DFT results

* Cu2CdGeS3Te [Cm], (010) surface, 15.8 Å film: r2SCAN meta-GGA E_vac − E_CBM 4.45 eV
* Ag2ZnSiO4 [Pc, No. 7], arsenic incorporated on the silicon sublattice (As(Si)), substituted fraction x = 1/4: HSE06 hybrid DFT theoretical largest Eg near the Fermi energy 1.851 eV, theoretical HOMO-LUMO gap 0.000 eV
* Cs3ClBr2 [P-3m1], neutral Br-on-Cl antisite, 24-atom cell, from the pure elements: SOGGA (remark: doubtful: it includes the strain energy of another functional's geometry) formation energy 0.18 eV
* Sc8As3Te4S [R-3m, No. 166]: DFT-LDA DOS near EF (about ±0.4 eV) 0.495 states/eV per atom
* NbWTi2O8 [Cmm2, No. 35], neutral titanium-site vacancy (V(Ti)) (site 2 of 2), 24-atom simulation cell, with respect to the elemental phases: r2SCAN meta-GGA formation energy 3.64 eV
* GeCu2O4 [C2/c, No. 15], iron incorporated on the germanium sublattice (Fe(Ge)), substituted fraction x = 1/4: r2SCAN meta-GGA lattice constant a 7.910 Å, unit-cell parameter b 7.897 Å, c-axis length 6.252 Å, mean dopant–neighbour distance over the 4 closest atoms 1.841 Å, atomic volume change ΔΩ/Ω0 -0.648 %
* MgScTaO5 [Amm2], N substituting for O (site 2 of 6), 1 in 30: HSE06 hybrid DFT energy of substitution 5.41 eV
* Au2Ga2Sn [P6_3/mmc, No. 194], (0001) slab, 6.4 Å thin film: HSE06 hybrid DFT (remark: doubtful) DOS near EF (about ±0.2 eV) 0.459 states/eV per atom
* AuInSn [P42/mmc]: r2SCAN meta-GGA (remark: doubtful: the k-mesh, or the interpolation on it, may be too coarse) lattice constant a 4.655 Å, c-axis length 6.758 Å
* Cu13Zn3 [P-6m2, No. 187], gallium incorporated on the zinc sublattice (Ga(Zn)) (site 1 of 2), substituted fraction x = 1/9: DFT (PBEsol) DOS near EF (about ±0.4 eV) 0.290 states/eV per atom
* ordered CdSn0.5Si0.5P2 [I-4, No. 82]: MS1 (remark: doubtful: it includes the strain energy of another functional's geometry) ΔHf -0.15 eV/atom
* Sc6FeZn5 [Immm, No. 71], (001) slab, 6.9 Å thin film: r2SCAN meta-GGA DOS near EF (about ±0.2 eV) 0.750 states/eV per atom
* MnIrSi2 [C2/m, No. 12]: DFT (PBEsol) DOS near EF (about ±0.4 eV) 0.312 states/eV per atom, G_Hill 109.3 GPa, aggregate Young's modulus Y (VRH) 287.8 GPa, Poisson's ratio (Voigt–Reuss–Hill average) 0.317, speed of sound (longitudinal, polycrystalline) 6.192 km s⁻¹, transverse acoustic velocity vT in polycrystalline form 3.206 km s⁻¹
* Na2YTlBr6 [R3, No. 146], lead incorporated on the thallium sublattice (Pb(Tl)), substituted fraction x = 1/4: DFT (PBEsol) net spin magnetic moment per cell 1 μB, maximum local spin moment 0.375 μB
* AlPO4 [Cmcm], Ge substituting for P, 1 in 8: HSE06 hybrid DFT theoretical largest Eg near the Fermi energy 5.625 eV, theoretical HOMO-LUMO gap 0.410 eV, net spin magnetic moment per cell 1 μB, maximum local spin moment 0.362 μB; vs observed: undoped AlPO4 (phase not stated): optical gap = 8.1 eV
* Ba2MgB2S6 [C2/m, No. 12], neutral boron-site vacancy (V(B)), 33-atom simulation cell, with respect to the elemental phases: DFT (PBEsol) formation energy 3.01 eV
* Zr4InC2S [P-6m2, No. 187], neutral carbon-site vacancy (V(C)), supercell size: 32 atoms: HSE06 hybrid DFT DOS near EF (about ±0.4 eV) 0.289 states/eV per atom
* Cu5Ge [R32, No. 155]: DFT-LDA DOS near EF (about ±0.4 eV) 0.263 states/eV per atom
* LaGa3 [C2/m, No. 12], (100) slab, 10.9 Å thin film: DFT (PBEsol) DOS near EF (about ±0.2 eV) 0.370 states/eV per atom
* Zr10Ga6N [P-31m, No. 162], neutral nitrogen-on-gallium antisite defect (N(Ga)), 34-atom simulation cell, with respect to the elemental phases: DFT (PBEsol) formation energy -0.22 eV
* ZrCrAlC [P-6m2, No. 187]: r2SCAN meta-GGA (remark: doubtful: it includes the strain energy of another functional's geometry) ΔHf -0.35 eV/atom
* Nb3Si2 [P4/mbm, No. 127], lithium incorporated on the silicon sublattice (Li(Si)), 12.5% Li doping: DFT (PBEsol) DOS near EF (about ±0.4 eV) 0.497 states/eV per atom
* Co3Cu, (11-20) film, about 7 Å thick ({110} on the underlying cubic axes): DFT (PBEsol) theoretical bandgap energy 0.00 eV
* Hg4SiSe6 [Cc, No. 9], bismuth incorporated on the silicon sublattice (Bi(Si)), substituted fraction x = 1/4: HSE06 hybrid DFT theoretical largest Eg near the Fermi energy 0.272 eV